Computed values

The (100) surface plane of TiMnSb in P4/nmm, tetragonal (d_slab = 6.1 Å) was studied in BLYP (remark: doubtful), where its total magnetic moment per atom equals 0.31 μ_B/atom.